At the HSE06 level, orthorhombic LaAuSe2 in Pnnm, #58 (-4.5% (010) biaxial strain) (remark: without LO-TO splitting) shows a top zone-centre optical mode of 233 cm^-1.